DFT results

Q: What does TPSS give for TlHIBr [Ima2]?
A: The excess enthalpy over a mechanical mixture of I4/mcm TlHBr₂ and I4/mcm TlHI₂ is -2.458 meV/atom.